amorphous SiO₂ capped with amorphous Al₂O₃, O atom (bonded to 4 Al at 1.80 to 2.25 Å; 4.6 Å from the defect's centre; 1.3 Å into the amorphous Al2O3 from the interface) at an O vacancy (charge 0; 0.5 Å into the amorphous SiO2 from the interface) in a stack / r2SCAN ΔSCF on HSE06 geometries (remark: atoms' shifts narrowly missed their lab check; one small model of the interface) / O 1s CLS vs. mean BE inside defect-free a-Al₂O₃ 0.00 eV
gaseous GaCl2, name: gallium dichloride / r2SCAN-D4//ωB97X-D3(BJ) (remark: not checked against measurements) / first vertical ionization energy 9.42 eV / adiabatic ionization potential 8.27 eV / vertical electron affinity EA_v 2.31 eV / EA (adiabatic) 2.94 eV / vertical electron detachment energy of the anion 3.50 eV
amorphous phase of In-Ga-Zn-O with 2:2:1 cation stoichiometry, Ga atom (bonded to 5 O at 1.87 to 1.97 Å), no defects, quench #6 / r2SCAN with semicore states (remark: such values missed their lab check; a learned potential made the glass) / nuclear quadrupole coupling constant C_Q of ⁷¹Ga 17.6 MHz
Ru(cyclo[CH2CHCHCHCHCH]) adsorbed on Ru(10-15) / optB88-vdW//rev-vdW-DF2 (remark: the same calculation in rev-vdW-DF2 missed its lab check) / E_f [reference phases: Ru(s), CH₄(g), H₂(g)] 4.15 eV